DFT results

formula & space group & theory & result & experimental value \\
\hline
C5H6ClNO5 & P-1 & r2SCAN+rVV10 shifted to the HSE06 gap & E$_{onset}$ (direct absorption, α = 1/μm) 4.14 eV; calculated E$_{onset}$ − E$_g$ 0.12 eV; E$_{onset}$ (direct absorption, α = 10/μm) 4.16 eV; absorption coefficient at 589 nm from direct transitions 0.00 per μm; ideal PCE at 0.5 μm absorber thickness (direct transitions only) 0.0 % & - \\
Al2SiO5 & Pnnm & r²SCAN & b-axis hole mass m$_h$,b 2.4 mₑ; hole effective mass along a 4.1 mₑ; c-axis hole effective mass 12 mₑ & - \\
Mg$_5$Ag$_4$Au & P4/mmm, No. 123 & r²SCAN & color coordinate L* 91; colour parameter a* -2; CIELAB b* -3; chroma in the CIE L*a*b* colour space 4 & - \\
CsTiO(AsO$_4$) & Pna2$_1$, No. 33 & r²SCAN & ⟨q$_{Bader}$⟩(Cs) 0.90 e; ⟨q$_{Bader}$⟩(Ti) 2.38 e; ⟨q$_{Bader}$⟩(As) 2.84 e; ⟨q$_{Bader}$⟩(O) -1.22 e & - \\
Ta$_4$CoP & P4/mcc, No. 124 & r²SCAN & number of electrons in occupied 5d states per Ta atom 4.1; barycentre of the filled part of the Ta 5d band referenced to the Fermi energy -2.45 eV; number of electrons in occupied 3d states per Co atom 7.8; barycentre of the filled part of the Co 3d band referenced to the Fermi energy -2.38 eV; number of electrons in occupied 3p states per P atom 3.5; barycentre of the filled part of the P 3p band referenced to the Fermi energy -5.58 eV & - \\
zinc-blende aluminum nitride & - & r²SCAN & bulk elastic modulus 210 GPa & AlN (wurtzite, P63mc): bulk modulus = 209 GPa (ultrasonics) \\
La$_2$NiIn & P4/mmm, No. 123 & r²SCAN & number of electrons in occupied 5d states per La atom 2.3; barycentre of the filled part of the La 5d band referenced to the Fermi energy -1.94 eV; number of electrons in occupied 4f states per La atom 0.2; barycentre of the filled part of the La 4f band referenced to the Fermi energy -1.31 eV; number of electrons in occupied 3d states per Ni atom 8.9; barycentre of the filled part of the Ni 3d band referenced to the Fermi energy -1.71 eV & - \\
Ba$_3$Ca$_4$Ag$_4$ & Immm, No. 71 & r²SCAN & G 8.0 GPa; E-modulus 21.5 GPa; Poisson ratio 0.34; crystal density 4.25 g/cm³; bulk modulus under hydrostatic loading 22.9 GPa; Ranganathan–Ostoja-Starzewski anisotropy index 0.81 & - \\
AgAu$_2$Bi$_2$ & P4/mbm, No. 127 & r²SCAN & color coordinate L* 86; colour parameter a* -1; CIELAB b* 4; chroma in the CIE L*a*b* colour space 4 & - \\
InTa4S8 & P63/mmc & r²SCAN & 450 nm reflectance 29 %; 550 nm reflectance 26 %; 633 nm reflectance 22 %; 650 nm reflectance 21 % & - \\
MgZr$_3$Ru$_2$ & P4/mmm, No. 123 & r²SCAN & Zr–Ru nearest-neighbor distance 2.82 Å; Mg–Zr nearest-neighbor distance 3.03 Å & - \\
BiIn$_2$GaSe$_6$ & C2/c, No. 15 & r2SCAN+rVV10 & average electron effective mass 0.46 mₑ & - \\